the gas-phase dissociation ZnCl2(NHMe2)⁺ (in loosely held pieces) → ZnCl2 + HNMe2⁺; ωB97M-V//ωB97X-D3(BJ) (remark: not checked against measurements); dissociation energy at 0 K 0.35 eV
RuO⁺ + Br dissociation pathway of isolated RuOBr⁺; ωB97M-V//ωB97X-D3(BJ) (remark: not checked against measurements; a ground state's spin is unsure); dissociation energy at 0 K 2.39 eV
gas-phase dissociation GaMe3(NMe3)⁺ → GaMe2(NMe3) + CH3⁺; ωB97M-V//ωB97X-D3(BJ) (remark: not checked against measurements); dissociation energy at 0 K 5.45 eV
gas-phase dissociation SiHMeCl2⁺ → SiHMeCl⁺ + Cl; ωB97M-V//ωB97X-D3(BJ) (remark: not checked against measurements); dissociation energy at 0 K 1.46 eV